Computed values

Calculations on the first activated complex formed as H₃PO₄ splits the indium–nitrogen bond of InCl₂(H₂O)-NHIn(OH)₂(H₂O) (a cluster mimicking InN) in aqueous solution (3 further explicit waters, etchant at 1 mol/L, a path on which the metal first binds the new group; at this point: In-O forms) with ωB97M-V/SMD//B3LYP-D4 yield a Wiberg bond order between the central In and the leaving N of 0.50, a q_IAO(central In) of 1.29 e, a partial charge on the leaving nitrogen from intrinsic atomic orbital analysis of -0.99 e and a Wiberg bond order of the In–O bond being formed of 0.06.
With rev-vdW-DF2, we obtain for Al(CH₃)F₂ adsorbed on the Al/Ru termination of RuAl(110) a shortest Al-Ru distance (adsorbate Al, surface Ru) of 2.48 Å, a shortest adsorbate-surface Al-Al bond length of 2.72 Å, a shortest C-Ru distance (adsorbate C, surface Ru) of 2.33 Å, a shortest F-Al distance (adsorbate F, surface Al) of 1.99 Å, an Al-C bond length of the adsorbed species of 2.16 Å and a length of the longest C-H bond within the adsorbed species of 1.11 Å.
With PBEsol, we obtain for Cu on the Si site at the (114)[11̄0] symmetric tilt grain boundary in C11b MoSi₂ (areal solute density 1/0.81 nm⁻²) (remark: not checked against measurements) a segregation energy at the most stable site, relative to a substitutional site in bulk MoSi₂ (negative = favorable segregation) of -1.29 eV.
With rev-vdW-DF2, we obtain for Si-terminated C49-TiSi₂(021) slab with N in a subsurface interstitial position (axes a < c < b, the most weakly bound atom of an adsorbed layer of 9.8 N atoms/nm² (8 per cell), with the others left on the surface, most stable site up to 2.37 Å deep) (remark: this method missed its lab check on pure metals; the real surface would probably be partly covered by its own adatoms; the layer reconstructs the surface, and other reconstructions may be lower; a whole plane shifted sideways, so it may depend on the slab's size; reference state: metastable, as a structure with one of the layer's atoms under the surface lies lower) an energy relative to adsorbed N of -0.19 eV.
With r2SCAN, we obtain for a substitutional Ni impurity at the Ti site in tetragonal O₃SrTi (spin-polarized, total moment 0 μB at charge state 0 and 1 μB at charge state -1) (remark: one charge is never the lowest (negative U); depends on the cell's size; may include a distortion of the host itself) a ΔQ (0/-1) of 1.85 amu^½ Å and a largest atomic displacement between the 0 and -1 charge states of 0.13 Å.
With LDA, we obtain for Zn-doped polar orthorhombic ZrO₂ (Pca2₁) with Zn on 3.12% of cation sites and charge-compensating vacancies on 1.56% of O sites ((001) epitaxial film, biaxial strain of 0%, alloy modelled by one Zr₃₁ZnO₆₃ SQS, spatially uniform switching by oxygen transit through the metal planes, via Pbcm) (remark: the same calculation in r2SCAN+rVV10 missed its lab check; real films switch at far lower fields) an intrinsic coercive field from the maximum slope of the switching path, forward of 14.4 MV/cm and an intrinsic coercive field from the maximum slope of the switching path, backward of 14.4 MV/cm.
With r2SCAN, we obtain for In on Hf's site next to interstitial Cu in monoclinic HfO2 (P21/c) (charge +2) a mean Bader charge per atom for 2 O atoms lying 1.6 Å from the defect center of -1.15 e, an atoms-in-molecules (AIM) charge of one oxygen atom 2.1 Å from the defect's center of -1.34 e, an atoms-in-molecules (AIM) charge of one oxygen atom 2.4 Å from the defect's center of -1.34 e, a q_Bader(O) for one atom 2.7 Å from the defect center (lower of 2 distinct values at this distance) of -1.29 e, a q_Bader(O) for one atom 2.7 Å from the defect center (higher of 2 distinct values at this distance) of -1.17 e and an atoms-in-molecules (AIM) charge of one oxygen atom 2.8 Å from the defect's center of -1.18 e.
Calculations on the reaction GeCl3* + H* → GeCl2* + HCl(g) (elimination from an adsorbed fragment; the group's Cl leaves with the other site's H) at two bonded surface atoms (Si-GeCl3 and Si-H) on otherwise saturated H/Si(110) surface (simulation cell of area 1.25 nm²) with r2SCAN+rVV10 (remark: the saddle may be that of another motion) yield a zero-point vibrational energy correction to the activation barrier of -0.07 eV.
With DD-PBE0 + transition-state theory with r2SCAN prefactors, we obtain for oxygen vacancy (V_O) in amorphous indium gallium zinc oxide with In:Ga:Zn = 4:2:3 (model 1 (168 atoms/cell)) (remark: a learned potential made the glass; not checked against measurements) a log10 D_0 (cm²/s), q = +2, 100–400 °C of 0.1.
With PBEsol ΔSCF on r2SCAN+rVV10 geometries, we obtain for a C atom (in C3H9Si; bonded to 3 H and Si; one of 3 alike) of reacted SiMe3Cl (split into C3H9Si (on O) and Cl (on La)) on pristine hexagonal La₂O₃(0001) (θ = 0.83 nm⁻²) (remark: not checked against measurements; other products may be lower; a little less sure, as it converged slowly) a C 1s core-level shift with respect to C bound to 3 H and Si in gaseous trimethylchlorosilane of -1.23 eV.
With DD-r2SCAN, we obtain for a substitutional C impurity at the N site paired with the O vacancy in orthorhombic N₂OSi₂ (Cmc2₁, No. 36) (lowest-energy configuration for each charge state) (remark: not checked against measurements) a lowest principal value of the defect elastic dipole, q = +1, Fermi energy at the valence-band maximum (expansion positive) of -0.7 eV, an elastic dipole P_mid (intermediate eigenvalue, positive for outward expansion of the crystal), charge +1, E_F = VBM of 10.6 eV and a P_1 in the +1 charge state for E_F = E_v (elastic dipole principal values ordered P_1 ≥ P_2 ≥ P_3, positive for dilatation of the crystal) of 13.0 eV.
With r2SCAN+rVV10, we obtain for wurtzite AlN with Ca on 8.33% of the cation sites and Ti on 8.33% of the cation sites ((0001) film at -1% biaxial strain, one quasi-random Al40Ca4Ti4N48 cell, uniform polarization reversal through the layered hexagonal structure) (remark: not checked against measurements) an activation barrier for ferroelectric switching of 442.8 meV per formula unit, a ΔE(reversed − initial), same dopant site occupancy of 15.1 meV per formula unit and a spontaneous polarization P_s (half the switched charge along c) of 131.8 μC/cm².
With PBEsol on rescaled r2SCAN geometries, we obtain for a self-supporting film (orientation (112), thickness 1.13 nm) of tetragonal AsNb (I4₁md, No. 109) (asymmetric slab of 10 atomic layers, ordered F adlayer (3.2 atoms/nm²) on the Nb-terminated top surface) (remark: not checked against measurements) an energy of adsorption per fluorine atom from 1/2 F₂, negative when bound, neglecting zero-point vibrations of -4.73 eV.
Calculations on gaseous TiF4(PH3) (name: tetrafluoro(phosphine)titanium) with binary-encounter-Bethe (BEB) theory on G0W0 levels//ωB97X-D3(BJ) (remark: not checked against measurements) yield a total ionization cross section at an incident electron energy of 100 eV of 12.2 Å², a total ionization cross section at an incident electron energy of 200 eV of 10.7 Å², a total ionization cross section at an incident electron energy of 500 eV of 6.83 Å² and a total ionization cross section at an incident electron energy of 1000 eV of 4.29 Å².
Calculations on an O atom (bonded to 2 Ga and 1 Zn at 1.81 to 1.93 Å) in amorphous gallium-zinc oxide (1:1 Ga:Zn) (non-defective cell, melt-quench realization 5) with r2SCAN (remark: such values missed their lab check; a learned potential made the glass) yield a ¹⁷O quadrupole coupling constant (C_Q) of 5.53 MHz and a η (EFG) of 0.40.
Calculations on an In atom (bonded to 5 O at 2.04 to 2.19 Å) in amorphous indium-gallium oxide (1:5 In:Ga) (non-defective cell, melt-quench realization 5) with r2SCAN (remark: such values missed their lab check, which had only other elements; a learned potential made the glass) yield a ¹¹⁵In quadrupolar coupling constant C_Q of -170 MHz and a η (EFG) of 0.67.